compound, system, theory, remark, result
I_Mo defect at a depth of 0.1 Å in Mo/Si-terminated tetragonal MoSi2(110), I displaced from the lattice site after relaxation, BEEF-vdW on rescaled rev-vdW-DF2 geometries, "the same calculation in rev-vdW-DF2 missed its lab check on pure metals; metastable, as the impurity lies lower away from the site", "substitution energy ΔE_sub (I source: HI gas minus 0.5 H2, Mo sink: solid Mo) 0.52 eV; seg. energy (ref. like site at depth 4.6 Å, negative favors this site) -7.76 eV"
rutile TiO2, "defect pair of an interstitial H atom and an interstitial H atom, charge 0, spin 1, about C1 symmetry, nucleus: Ti with 6 O at 1.99 to 2.04 Å, 5.46 Å from the atom with the most spin", HSE06, "hardly checked against measurements for such a metal; the orbital term is left out, and may be large", dipolar hyperfine constant T for ⁴⁷Ti (A∥ = a_iso + 2T) 6.57 MHz